Simulation summary

Task: estimate the r2SCAN result for H at an interstitial site in amorphous Sn-Zn oxide (Sn:Zn = 1:2 at. ratio) (154-atom cell, configuration 2) (remark: a learned potential made the glass; not checked against measurements).
Answer: mean energy over all O sites, relative to the most stable form found (charge +1) 0.78 eV and standard deviation of the energy over all O sites (charge +1) 0.37 eV

Q: What does r2SCAN give for H at an interstitial site in amorphous In-Si oxide (In:Si = 14:1 at. ratio) (152-atom cell, configuration 1) (remark: a learned potential made the glass; not checked against measurements)?
A: The mean energy over all O sites, relative to the most stable form found (charge +1) is 0.86 eV and the standard deviation of the energy over all O sites (charge +1) is 0.40 eV.